Q: What does GGA-PBEsol give for V(Ti)^× (site 1 of 2) in strontium titanium oxide (SrTiO3) [P63/mmc, no. 194] (30 atoms per supercell) (remark: doubtful)?
A: The total magnetization of the cell is 3.996 Bohr magnetons.

Q: What does HSE give for O substituting for N (next to 4 Al) in GaAlN2 [P3m1] (25% O) (remark: doubtful)?
A: The total magnetization of the cell is 0.080 Bohr magnetons and the maximum atom-resolved spin moment is 0.010 Bohr magnetons.

Task: estimate the PBE+D3 result for Zn(Al) (site 2 of 2) in aluminum gallium nitride (Al5GaN6) [P31m, no. 157] (20% Zn-doped) (remark: doubtful).
Answer: total magnetization of the cell 0.154 Bohr magnetons and maximum atom-resolved spin moment 0.043 Bohr magnetons

Q: What does LDA give for H(i)^× in ordered Ga0.25Al0.75N [Pmc21, no. 26] (32 atoms per supercell) (remark: doubtful: the moment doesn't fit the electron count, so bands are partly filled on this k-mesh)?
A: The total magnetization of the cell is 0.624 Bohr magnetons and the maximum atom-resolved spin moment is 0.211 Bohr magnetons.

Q: What does RPBE give for Hg(Au) in RbAu intermetallic [Pm-3m, no. 221] (on 1 of 16 sublattice sites) (remark: doubtful)?
A: The total magnetization of the cell is 0.077 Bohr magnetons and the maximum atom-resolved spin moment is 0.012 Bohr magnetons.

Task: estimate the mBJ result for a vanadium atom occupying a Si lattice site (site 1 of 2) in ordered Mg0.5Zn0.5SiO3 [R3, no. 146] (25% V-doped).
Answer: total magnetization of the cell 1 Bohr magnetons and maximum atom-resolved spin moment 0.876 Bohr magnetons

Q: What does PBE0 give for As substituting for S (next to 3 Cd and 1 Zn) in Cd2ZnS2Se [P3m1] (25% As) (remark: doubtful)?
A: The total magnetization of the cell is 0.000 Bohr magnetons and the maximum atom-resolved spin moment is 0.000 Bohr magnetons.

Task: estimate the GGA-PBEsol result for N substituting for O (next to 1 Ge and 2 Si) in GeSiO4 [Cmmm] (under +2% of biaxial strain in the (001) plane ({001} on the underlying tetragonal axes), 25% N).
Answer: total magnetization of the cell 1 Bohr magnetons

Q: What does GGA-PBEsol give for V(In)^× in gallium scandium indium oxide (Ga2ScInO6) [R3, no. 146] (40 atoms per supercell)?
A: The total magnetization of the cell is 3 Bohr magnetons and the maximum atom-resolved spin moment is 0.389 Bohr magnetons.

Q: What does GGA-PBE give for a neutral As vacancy (site 1 of 3) in In2Ga4PAs5 [Pmm2] (24-atom cell) (remark: doubtful)?
A: The total magnetization of the cell is 0.262 Bohr magnetons and the maximum atom-resolved spin moment is 0.022 Bohr magnetons.

Q: What does GGA-PBEsol give for V(Sb)^× (site 2 of 5) in Al6Sb5As [Pm, no. 6] (24 atoms per supercell) (remark: doubtful)?
A: The total magnetization of the cell is 0.391 Bohr magnetons and the maximum atom-resolved spin moment is 0.026 Bohr magnetons.

Task: estimate the r²SCAN result for Cd(Sc) (site 2 of 3) in scandium yttrium nitride (ScYN2) [P3m1, no. 156] (on 1 of 9 sublattice sites) (remark: doubtful: the moment doesn't fit the electron count, so bands are partly filled on this k-mesh).
Answer: total magnetization of the cell 0.598 Bohr magnetons and maximum atom-resolved spin moment 0.043 Bohr magnetons

Q: What does r²SCAN give for a neutral Sn vacancy in Sn2GeSiO8 [P2/m] (48-atom cell) (remark: doubtful)?
A: The total magnetization of the cell is 3.995 Bohr magnetons.

Q: What does GGA-PBEsol give for P substituting for S (site 4 of 4) in Zn3Al2S6 [R3] (4.17% P) (remark: doubtful: the moment doesn't fit the electron count, so bands are partly filled on this k-mesh)?
A: The total magnetization of the cell is 0.520 Bohr magnetons and the maximum atom-resolved spin moment is 0.085 Bohr magnetons.

Task: estimate the GGA-PBEsol result for V(Fe)^× in Fe3Ag intermetallic [Pm-3m, no. 221] (32 atoms per supercell) (remark: doubtful).
Answer: total magnetization of the cell 59.7 Bohr magnetons

Task: estimate the GGA-PBEsol result for V(Na)^× (site 1 of 3) in Na2SeO3 [P321, no. 150] (36 atoms per supercell).
Answer: total magnetization of the cell 0.999 Bohr magnetons and maximum atom-resolved spin moment 0.044 Bohr magnetons

Q: What does revPBE+D3 give for V(Ga)^× (site 1 of 5) in ordered GaAs0.8Sb0.2 [Cm, no. 8] (30 atoms per supercell) (remark: doubtful: the moment doesn't fit the electron count, so bands are partly filled on this k-mesh)?
A: The total magnetization of the cell is 0.554 Bohr magnetons and the maximum atom-resolved spin moment is 0.130 Bohr magnetons.

Q: What does rSCAN give for Al(Sn) (site 1 of 4) in GeSn2N4 [Pm, no. 6] (25% Al-doped) (remark: doubtful: the moment doesn't fit the electron count, so bands are partly filled on this k-mesh)?
A: The total magnetization of the cell is 0.716 Bohr magnetons and the maximum atom-resolved spin moment is 0.238 Bohr magnetons.

Q: What does LAK give for Cr(Au)^× in gold chromium sulfide (AuCrS2) [R-3m, no. 166] (32 atoms per supercell)?
A: The total magnetization of the cell is 5 Bohr magnetons and the maximum atom-resolved spin moment is 4.126 Bohr magnetons.

Task: estimate the PBE+D3(BJ) result for N(O) (2-fold site) in K2Pb2Si2O7 [P-3, no. 147] (on 1 of 14 sublattice sites) (remark: doubtful).
Answer: total magnetization of the cell 1 Bohr magnetons and maximum atom-resolved spin moment 0.740 Bohr magnetons

Task: estimate the r2SCAN+D3(BJ)-ATM result for Ge(Al) in silver aluminum telluride (AgAlTe2) [I-42d, no. 122] (on 1 of 10 sublattice sites).
Answer: total magnetization of the cell 0.913 Bohr magnetons and maximum atom-resolved spin moment 0.104 Bohr magnetons

Q: What does r²SCAN give for V(Al)^× in ordered In0.5Ga0.25Al0.25N [Pm, no. 6] (32 atoms per supercell)?
A: The total magnetization of the cell is 3 Bohr magnetons and the maximum atom-resolved spin moment is 0.546 Bohr magnetons.

Q: What does LAK give for V(S)^× (site 2 of 2) in GeSSe [P3m1, no. 156] (24 atoms per supercell) (remark: doubtful)?
A: The total magnetization of the cell is 0.262 Bohr magnetons and the maximum atom-resolved spin moment is 0.040 Bohr magnetons.

Task: estimate the LDA result for V(As)^× (site 5 of 5) in In5GaPAs5 [P3m1, no. 156] (36 atoms per supercell) (remark: doubtful: the moment doesn't fit the electron count, so bands are partly filled on this k-mesh).
Answer: total magnetization of the cell 0.625 Bohr magnetons and maximum atom-resolved spin moment 0.111 Bohr magnetons

Q: What does PBE+D3(BJ) give for V(Al)^× in gallium aluminum oxide (GaAlO3) [R32, no. 155] (40 atoms per supercell)?
A: The total magnetization of the cell is 3 Bohr magnetons and the maximum atom-resolved spin moment is 0.436 Bohr magnetons.

Q: What does r²SCAN give for Hg(Ga) in indium copper gallium oxide (InCuGa2O4) [P-6m2, no. 187] (on 1 of 8 sublattice sites) (remark: doubtful)?
A: The total magnetization of the cell is 0.914 Bohr magnetons.

Q: What does PBE+D3(BJ) give for V(Si)^× (site 2 of 2) in SiP2 [Pbam, no. 55] (48 atoms per supercell) (remark: doubtful: the moment doesn't fit the electron count, so bands are partly filled on this k-mesh)?
A: The total magnetization of the cell is 0.673 Bohr magnetons and the maximum atom-resolved spin moment is 0.087 Bohr magnetons.

Q: What does HSE give for Nb(Hf) in HfSiC2 [R3m, no. 160] (+2.25% biaxial strain in the (0001) plane (indexed on the ordered cell), 1 in 7) (remark: doubtful)?
A: The total magnetization of the cell is 1 Bohr magnetons.

Task: estimate the GGA-PBE result for V(Mg)^× in ordered Mg0.25Zn0.75O [Pm, no. 6] (32 atoms per supercell).
Answer: total magnetization of the cell 1.989 Bohr magnetons and maximum atom-resolved spin moment 0.255 Bohr magnetons

Q: What does GGA-PBEsol give for O substituting for Cl in KCl [Immm] (under -1% of biaxial strain in the (110) plane, 1 in 16)?
A: The total magnetization of the cell is 1 Bohr magnetons.

Task: estimate the GGA-PBEsol result for V(Al)^× (site 2 of 3) in Al3PAs2 [Cc, no. 9] (36 atoms per supercell) (remark: doubtful: the moment doesn't fit the electron count, so bands are partly filled on this k-mesh).
Answer: total magnetization of the cell 1.214 Bohr magnetons and maximum atom-resolved spin moment 0.120 Bohr magnetons

Q: What does GGA-PBE give for Bi(Sn) in cadmium tin oxide (CdSnO3) [R32, no. 155] (on 1 of 6 sublattice sites) (remark: doubtful)?
A: The total magnetization of the cell is 0.096 Bohr magnetons and the maximum atom-resolved spin moment is 0.015 Bohr magnetons.